Calculated properties

A loss peak (mostly the O-H stretch of weakly hydrogen-bonded OH bonded to two Hf; the lower in wavenumber of 2 such) in the infrared difference spectrum (after less before, reacting groups only, field normal to the surface, 20 cm-1 line width) of the step O-HfCl3* + H2O → O-HfCl2(OH)* + HCl (earlier: HfCl4 binds at O-H and loses Cl as HCl) on amorphous HfO2 surface with 6.7 OH groups per nm² (in-plane cell area of 1.2 nm²) was studied in r²SCAN+rVV10 (remark: such values missed their lab check in r2SCAN+rVV10; one small patch, and a learned potential made the glass; the product may have lower forms), where its harmonic wavenumber equals 3674 cm-1.

Within r2SCAN meta-GGA, a Ga atom (with a share of the trapped electrons; neighbours O at 1.91, 1.91 and 2.05 Å; nearest metal Ga at 2.47 Å; 2.55 Å from the defect) at interstitial H (charge -1; as a hydroxyl; nearest metals Ga at 2.3 Å, Zn at 2.4 Å, Ga at 2.6 Å, Ga at 3.1 Å and Zn at 3.2 Å) in amorphous Ga-Zn-O with Ga:Zn = 5:1 (remark: a learned potential made the glass; metals trap two of the electrons) is found to have a gain of s electrons in the atom's sphere (relative to the same atom without the defect) of 0.17.

the gas-phase dissociation SeCl(NEt2) → SeCl + NEt2 was studied in CCSD(T)//ωB97X-D3(BJ) (remark: not checked against measurements), where its bond dissociation energy at 0 K equals 2.39 eV.

a single O2 molecule in an interstitial position in amorphous 1:1 In-Zn oxide (at a site beside a void where it rests at charge 0 as a triplet O2 molecule, with O bonded to In at 2.58 Å, and O bonded to Zn at 2.19 Å, Fermi level at the conduction band minimum, against O2 gas) was studied in DD-PBE0 (remark: a learned potential made the glass; not checked against measurements, and a related check on crystals missed; without dispersion; one site in one model; includes a lasting rearrangement of the glass), where its formation energy (charge -1) equals 0.75 eV.

The nitrogen vacancy complexed with hafnium at the silicon position in β-Si3N4 (3-fold Si-coordinated N site, mean distance 1.73 Å, total magnetic moment 1 μB for q = +2 and 0 μB for q = +1) was studied in HISS + one-dimensional multiphonon theory with HSE06 coupling (remark: one charge is never the lowest (negative U); one vibration describes it poorly; other routes probably dominate; such values missed their lab check badly, and real capture can be far faster), where its direct multiphonon capture cross-section at 300 K (hole capture at charge +1) equals 1.6e-22 cm².

An O atom (bonded to 1 In, 1 Ga and 1 Zn; to 2 In, 1 Ga and 1 Zn without the defect; 3.43 Å from the defect) at two interstitial H from a split H2 (charge 0; as one H on metal and a hydroxyl; the metals nearest to either H are Zn at 1.7 Å, Zn at 1.8 Å, In at 2.7 Å, Zn at 2.7 Å and Zn at 2.7 Å) in amorphous In-Ga-Zn oxide (In:Ga:Zn = 5:1:6) was studied in HSE06 on r²SCAN geometries (remark: such values missed their lab check; a learned potential made the glass), where its quadrupole coupling C_Q of ¹⁷O equals 4.01 MHz.

Within rev-vdW-DF2, CH3CHOH adsorbed on the Mo(110) surface with 2.3 preadsorbed Cp ligands per nm² (in-plane cell area 1.75 nm²) is found to have a net Bader charge on the adsorbate of -0.58 e, a work function change on adsorption of -0.04 eV and a highest harmonic wavenumber of the adsorbate of 3497 cm-1.

Within r2SCAN meta-GGA, an In atom (bonded to 5 O; 2.62 Å from the defect) at interstitial H (charge +1; as a hydroxyl; nearest metals In at 2.5 Å, In at 2.5 Å, In at 2.6 Å, In at 3.1 Å and Ga at 3.3 Å) in amorphous In-Ga-Zn oxide (In:Ga:Zn = 3:2:1) (remark: such values missed their lab check, which had only other elements; a learned potential made the glass) is found to have a quadrupole coupling C_Q of ¹¹⁵In of 244 MHz and a field-gradient asymmetry η of 0.81.

Within HSE06 on r²SCAN geometries, an O atom (bonded to 2 In and 1 Ga; 2.47 Å from the defect) at an O vacancy holding one H (charge +1; as H on metal; the missing O was bonded to 1 In and 2 Ga; nearest metals Ga at 1.8 Å, Ga at 1.9 Å, In at 2.1 Å, Ga at 3.0 Å and Ga at 3.3 Å) in amorphous In-Ga-O with In:Ga = 1:2 (remark: such values missed their lab check; a learned potential made the glass) is found to have a quadrupole coupling C_Q of ¹⁷O of 6.29 MHz.

the reaction Rh(acac)(cod)* → Rh(cyclo[CH2CH2CHCHCH2CHCHCH])(acac)* + H* on Rh(211) precovered with 5.6 Al per nm² (1.78 nm² cell, acac: acetylacetonate, cod: 1,5-cyclooctadiene) was studied in harmonic transition-state theory on optB88-vdW//rev-vdW-DF2 (remark: the same calculation in rev-vdW-DF2 missed its lab check on clean surfaces' barriers; it may split as it lands; may be too fast, as any rise to the separated fragments isn't counted), where its log10 of the forward rate constant in s⁻¹ (200 °C) equals -2.1, its log10 of the forward rate constant in s⁻¹ (300 °C) equals 0.4 and its log10 of the forward rate constant in s⁻¹ (400 °C) equals 2.1.

Within HISS, selenium at the oxygen position in ZnO (overall spin moment 1 μB when the defect charge is +1, 0 μB when it is 0) (remark: from an extrapolated curve; such barriers missed their lab check, and real ones can be far lower) is found to have a classical capture barrier from the configuration-coordinate curves (hole capture at charge 0) of 0.00 eV.

Within r2SCAN meta-GGA, an O atom (bonded to 2 Ga and 1 Zn; 3.31 Å from the defect) at an O vacancy with one H 2.1 Å away (charge -1; as H on metal; the missing O was bonded to 1 In, 1 Ga and 1 Zn; the metals nearest to the vacant site are Zn at 1.5 Å, Ga at 1.6 Å, In at 2.4 Å, Ga at 3.1 Å and Zn at 3.3 Å) in amorphous phase of In-Ga-Zn-O with 1:3:2 cation stoichiometry (remark: such values missed their lab check; a learned potential made the glass; the structure isn't a minimum in HSE06; metals trap two of the electrons, and in HSE06 such forms are almost never as stable as charge +1) is found to have a quadrupole coupling C_Q of ¹⁷O of 5.18 MHz and a field-gradient asymmetry η of 0.45.

A C atom (bonded to H and 2 C; one of 4 alike) of intact adsorbed benzotriazole on p(2×2) asymmetric-dimer reconstruction of clean Ge(100) (surface concentration Γ = 0.78 nm⁻²) was studied in r²SCAN on r²SCAN+rVV10 geometries, where its Bader charge of C (ground state) equals 0.07 e and its range of the initial-state C 1s shifts over the like atoms (highest less lowest) equals 0.29 eV.

one Zr atom on substrate-free monolayer 1H-MoSe2 with one vacant Mo site was studied in RPBE on r²SCAN+rVV10 geometries (remark: not checked against measurements; a trap on the path costs more to leave; leaving the opening costs more), where its barrier to pass through the sheet from where it lands equals 0.12 eV.

Within HISS, an O-vacancy defect near the HfO2(100) (orthorhombic)/SiO2 (amorphous) interface (z = 5.7 Å into a-SiO2 (z = 0 at interface 1), bonding neighbors: 2 Si) (remark: one site in one model; includes a wider rearrangement of the stack; the same calculation in HSE06 missed its lab check) is found to have a transition level above valence band of orthorhombic HfO2 (+2/0) of 3.06 eV.

Within PBEsol on r²SCAN+rVV10 geometries, (0001)-oriented wurtzite-type AlN between Ru(0001) electrodes at zero bias (8 cation planes thick, hcp Ru strained to fit the film, abrupt single-domain model, with 1/3 N removed for each outermost cation at its top interface, polarized toward the top interface) (remark: not checked against measurements; includes any change in the interface's reconstruction) is found to have an energy change from the stoichiometric interface (relative to N2 at 0 K, uncorrected) of 3.11 eV per N removed.

Within RPBE on r²SCAN geometries, Mn impurity in NbN (space group P-6m2) (rich limits from the elemental reference phases or the onset of spontaneous vacancy formation, neglecting secondary compound phases) (remark: the same calculation in r2SCAN missed its lab check; this route is in doubt) is found to have an equilibrium activation energy of diffusion by N vacancies, from its most stable site (Nb-rich) of 6.79 eV and an equilibrium activation energy of diffusion by N vacancies, from its most stable site (N-rich) of 12.52 eV.

Within HISS + transition-state theory with a kT/h prefactor, an O3≡Si• dangling bond near the SiO2/Si0.5Ge0.5(001) interface, with the Si0.5Ge0.5 pseudomorphically strained to Si (3.6 Å into the amorphous SiO2 from interface 2, total charge 0, reaction: Si-F + H2O → Si-OH + HF) (remark: one path at one site in one model; the products have a lower arrangement; not checked against measurements) is found to have a log10 of the zero-point-corrected reverse rate per second (at 125 °C) of 5.5 and a log10 of the zero-point-corrected reverse rate per second (at 400 °C) of 8.7.

the gas-phase reaction SiHCl2CH3 + HCl → SiHCl3 + CH4 was studied in transition-state theory with Eckart tunneling on r²SCAN-D4//ωB97X-D3(BJ) (remark: the same calculation in ωB97M-V missed its lab check on rates), where its log10 of the rate constant in cm³ molecule⁻¹ s⁻¹ (100 °C, high-pressure limit) equals -36.9, its log10 of the rate constant in cm³ molecule⁻¹ s⁻¹ (200 °C, high-pressure limit) equals -31.9, its log10 of the rate constant in cm³ molecule⁻¹ s⁻¹ (300 °C, high-pressure limit) equals -28.7 and its log10 of the rate constant in cm³ molecule⁻¹ s⁻¹ (400 °C, high-pressure limit) equals -26.3.

F_{i} diffusion in CoSi2 (space group Fm-3m) was studied in r2SCAN meta-GGA (remark: not checked against measurements; reaching this path from the most stable site may cost more), where its migration barrier for diffusion in three dimensions (without zero-point energy) equals 1.63 eV and its migration barrier for diffusion in three dimensions (with zero-point energy) equals 1.63 eV.

Within r²SCAN+rVV10, (0001)-oriented wurtzite Ga0.67Sc0.33N between shorted (110)-oriented tantalum electrodes (d = 8 cation planes, chain-ordered alloy (zigzag chains of the minority cation), bcc Ta with in-plane lattice fixed to the film's, single domain) (remark: this method missed its lab check; the electrode is strained by up to 6.4%; an interface reacted; rough, as the potential in the film isn't linear; includes any change in the interface's bonding) is found to have a change in the electron barrier on polarization switching (pointing away from the electrode minus toward it) of 0.11 eV and an effective screening length of 0.004 Å.

An O vacancy (charge 0; 2.7 Å into the amorphous SiO2 from the interface; nearest its centre are Si at 1.2 Å, Si at 1.5 Å and O at 2.2 Å) in a stack of SiO2/Si(001) under 1.5% biaxial compressive strain was studied in PBEsol on HSE06 geometries (remark: atoms' shifts narrowly missed their lab check; one small model of the interface), where its initial-state O 1s binding-energy shift caused by the defect (one atom 3.7 Å from the defect's centre, the higher in value of 2 sorts there) equals 0.05 eV, its initial-state O 1s binding-energy shift caused by the defect (one atom 3.8 Å from the defect's centre) equals 0.01 eV, its initial-state Si 2p binding-energy shift caused by the defect (one atom 3.8 Å from the defect's centre) equals 0.03 eV and its initial-state Si 2p binding-energy shift caused by the defect (mean over 2 atoms 3.9 Å from the defect's centre) equals 0.01 eV.

Within DFT (PBEsol), the chromium–vacancy pair moving on the tantalum sublattice in α-Ta (path: the lowest for long-range travel) is found to have a migration barrier of 1.42 eV.

Fe on Ga's site with added H near the interface of Al2O3 on GaN(0001) (distance from interface 1 3.4 Å, within GaN, (0001) Ga-face in contact with Al2O3) was studied in HISS (remark: one site in one model; the passivant doesn't stay bonded at the defect; its depth differs with its charge; not checked against measurements), where its binding energy (positive if bound) relative to a free H atom (charge +1 before and after) equals 3.75 eV and its binding energy (positive if bound) relative to a free H atom (Fermi level at the VBM of GaN) equals 3.67 eV.